First-principles data

The Hf-S pair (Hf(Al)–S(N)) in AlN (charge 0, spin 1, about C3v symmetry, nucleus: Al with 4 N at 1.86 to 1.96 Å, 2.78 Å from the atom with the most spin, mean of 3 alike) was studied in r²SCAN on HSE06 geometries, where its ²⁷Al nuclear quadrupole coupling constant (NQCC) equals -4.21 MHz and its Voronoi spin population of the atom equals 0.040 electrons.